Ca$_{8}$Rh$_{2}$Ga (Cm) by r2SCAN → mean Ca Bader volume 18.9 Å3, mean Rh Bader volume 57.0 Å3, mean Ga Bader volume 61.9 Å3
V2P4S13 (P-1) by r2SCAN+rVV10 → mean V Bader volume 10.0 Å3, mean P Bader volume 10.1 Å3, mean S Bader volume 28.8 Å3
YAuGa (C2/m) by r2SCAN → mean Y Bader volume 15.6 Å3, mean Au Bader volume 27.0 Å3, mean Ga Bader volume 19.3 Å3
CuMn3O8 (R-3m) by r2SCAN+U → mean Cu Bader volume 7.5 Å3, mean Mn Bader volume 6.7 Å3, mean O Bader volume 13.0 Å3
Sr$_{6}$Ir$_{2}$In (Immm) by r2SCAN → mean Sr Bader volume 24.9 Å3, mean Ir Bader volume 40.3 Å3, mean In Bader volume 63.7 Å3
CaNiGe$_{3}$ (I4mm) by r2SCAN → mean Ca Bader volume 13.7 Å3, mean Ni Bader volume 15.4 Å3, mean Ge Bader volume 20.4 Å3
MnRh$_{6}$Pd (P4/mmm) by r2SCAN → mean Mn Bader volume 9.7 Å3, mean Rh Bader volume 14.5 Å3, mean Pd Bader volume 13.9 Å3
GdNi$_{3}$Al$_{9}$ (R32) by r2SCAN → mean Gd Bader volume 17.4 Å3, mean Ni Bader volume 29.1 Å3, mean Al Bader volume 11.1 Å3
Mg$_{2}$NiGe$_{2}$ (C2/m) by r2SCAN → mean Mg Bader volume 6.4 Å3, mean Ni Bader volume 17.9 Å3, mean Ge Bader volume 26.6 Å3
MgCu$_{2}$Ag (Pmmn) by r2SCAN → mean Mg Bader volume 5.5 Å3, mean Cu Bader volume 15.9 Å3, mean Ag Bader volume 20.5 Å3
CaSnF6 (P312) by r2SCAN → mean Ca Bader volume 12.1 Å3, mean Sn Bader volume 9.2 Å3, mean F Bader volume 16.5 Å3
Fe3O4 (Cmcm) by r2SCAN+U → mean Fe Bader volume 8.0 Å3, mean O Bader volume 11.3 Å3